Simulation summary

Crystal; Symmetry; System; Method; Result
hexagonal Hf₄ScGaN₂; P-6m2; -; SCAN; electronic density of states near the Fermi level (within about 0.2 eV) 0.475 states/eV per atom
orthorhombic Ba₂CuPd₃Zn₄; C222; -; DFT-PBEsol; electronic density of states near the Fermi level (within about 0.2 eV) 0.462 states/eV per atom
rhombohedral AuSnBi; R-3m; -; r2SCAN+rVV10; formation enthalpy 0.06 eV/atom
monoclinic Mn₃AlTe₆; Pm; at 4.5 GPa; DFT (LDA); "electronic density of states near the Fermi level (within about 0.2 eV) 0.576 states/eV per atom; spin polarisation in the vicinity of the Fermi level -24.45 %; largest local spin magnetic moment μ_spin 3.058 μ_B"